MS2 predicts that a scheelite-type calcium molybdenum oxide(001) slab (I4₁/a) (11.6 Å thick layer) (remark: doubtful: it includes the strain energy of another functional's geometry) has a γ_surf of 0.5 J m⁻². DFT (PBEsol) gives a Ti₂CN(112̄0) slab (R3̄m) (8.9 Å thick layer) (remark: doubtful: it includes the strain energy of another functional's geometry) a γ_surf of 3.7 J m⁻². r2SCAN meta-GGA predicts that a GaAlPSb(112̄0) slab (R3m) (6.3 Å thick layer) has a theoretical VBM–CBM gap of 0.4 eV. DFT-LDA predicts that a germanium-IV(110) slab (hydrogen-terminated film, 4.9 Å thick) has an electron affinity χ of 3.1 eV. DFT (PBE) predicts that an AlGaN₂(112̄0) slab (P3m1) (9.5 Å thick layer) has a valence band maximum below the vacuum level of 5.8 eV. rev-vdW-DF2 gives a neutral Se vacancy (site 4 of 4) in TaNbW2Se8 (Pmm2) (24-atom cell) a mean radial shift ⟨Δr⟩ of the defect's first neighbours (negative if inward) of -0.066 Å and a greatest distance moved by any host atom of 0.084 Å. DFT (PBEsol) gives a copper atom occupying a palladium lattice site in delafossite PdCoO₂ (14.3% Cu-doped) an a of 2.810 Å, a lattice constant c of 17.57 Å, an average distance from the dopant site to its 2 nearest neighbors of 1.916 Å and a per-atom volume change ΔV/V0 of -0.618 %. PET-OMat-S+D3(BJ) (machine-learned potential) gives the neutral selenium vacancy in Hf₂S₃Se (P3m1) (24-atom cell, chemical potentials of the pure elements) an E_form of 3.4 eV. DFT (PBEsol) predicts that a Pb₂SSe(100) slab (P4/nmm) (6.4 Å thick layer) has an average nearest-neighbor distance of 2.693 Å, a film thickness (nucleus to nucleus) of 4.183 Å and a minimum atomic pair distance r_min of 2.517 Å. DFT (PBE) gives a Ni₃Ga(111) slab (Pm3̄m) (8.1 Å thick layer) a WF of 4.9 eV. DFT (PBEsol) predicts that the (010) surface of Pb2SnSe2Te (Imm2) (6.2 Å film) has a valence band maximum below the vacuum level of 4.2 eV. DFT (PBEsol) predicts that the (11-20) surface of CdSnPAs (R3m) (4.2 Å film) has an average nearest-neighbor distance of 2.504 Å, a film thickness (nucleus to nucleus) of 3.128 Å and a minimum atomic pair distance r_min of 2.444 Å.